Simulation summary

crystal & system & functional & remark & result \\
\hline
the reaction OH* → H* + O* on Si-terminated hexagonal MoSi2(10-11) & - & RPBE//rev-vdW-DF2 & - & energy barrier for the surface reaction from the adsorbed initial state 0.94 eV \\
the gas-phase dissociative ionization e⁻ + CF3CH2CH3 → CF3CH2 + CH3⁺ + 2 e⁻ & parent molecule: 1,1,1-trifluoropropane & B2GP-PLYP-D3(BJ)//ωB97X-D3(BJ) & this method's mean absolute error is over its lab check's limit & thermochemical reaction threshold ΔE(0 K) 13.65 eV \\
α-tin monoxide & substitutional Ba on the Sn site, using elemental reference phases for the atomic chemical potentials & rev-vdW-DF2 with HSE06 band edges & an unsure finite-size correction; not converged with the cell's size; not checked against measurements & defect formation enthalpy with the Fermi energy at midgap -2.46 eV; preferred defect charge q with the electron chemical potential at mid-gap 0.00 e \\
In-Ga-Zn oxide (amorphous, 2:1:3 metal atomic ratio) & H that isn't a hydroxyl's at an O vacancy holding one H (charge 0; with one electron trapped on metals) & DFT-r2SCAN & not checked against measurements; a learned potential made the glass; such forms are almost never the stable ones; most sites may ionize in a larger cell & ¹H isotropic hyperfine coupling a_iso averaged over 6 sites 61 MHz; isotropic part of the hydrogen-1 hyperfine tensor (lowest of 6 sites) 16 MHz; maximum isotropic hfc constant for ¹H (6 sites) 131 MHz; spread (1 s.d.) of the isotropic hyperfine constant a_iso of ¹H among 6 sites 47 MHz \\